DFT results

r²SCAN+rVV10 run on SiH2I2 [Fmm2, orthorhombic] finished: theoretical density = 3.60 g/cm^3, decomposition energy (negative if stable) = -7 meV/atom, cohesive energy = 2.71 eV/atom
r²SCAN+rVV10 run on TlICl [P4/nmm, tetragonal] finished: theoretical density = 5.56 g/cm^3, cohesive energy = 2.47 eV/atom
r²SCAN+rVV10 run on indium(III) chloride [P6_3/mcm, hexagonal] finished: atomic volume = 27.4 Å³/atom
r²SCAN run on CsUTaO6 [Pnma, orthorhombic] finished: magnetization M = 0.00 μB per atom
r²SCAN with independent particles and G0W0's gap, where absorption reaches 1 per μm run on As8O11 [P1, triclinic] finished: E(α = 1 μm⁻¹) = 4.17 eV
r²SCAN run on VSiB [I4_1/amd, tetragonal] finished: atomic volume = 9.9 Å³/atom
r²SCAN run on IrSiS [P2_1/c, monoclinic], temperature: 300 finished: 4ph scattering rate Γ_4ph normalised by the total rate for heat-carrying modes at 300 K (BTE with r2SCAN force constants) = 2 %, r2SCAN BTE mean free path Λ_50 at 50% thermal conductivity accumulation at 300 K = 198.1 nm
HSE run on 12R-lead(II) iodide finished: computed minimum direct energy gap = 2.92 eV; vs expt.: PbI2 (P-3m1): band gap 2.3 eV
r²SCAN run on MgZnO2 [P4/mmm, tetragonal] finished: electron band mass = 0.27 m₀
HSE run on Na6MgCH4Cl8 [F-43m, cubic] finished: computed band gap = 6.36 eV
HSE run on aluminum thiophosphate [P-42c, tetragonal] finished: computed band gap = 3.55 eV
G0W0 with the Wannier-Mott model (from r²SCAN) run on CsCuCd2Se3 [Ama2, orthorhombic] finished: lowest direct exciton energy (G0W0+BSE) = 0.34 eV